| compound | symmetry | theory | spin moment at the Fe site [μB] | experimental value |
|---|---|---|---|---|
| gamma′-Fe4N | Pm-3m | DFT-PBEsol | 2.88 | ordered moment = 2 μB (perovskite type, for Fe, Fe(f) site) |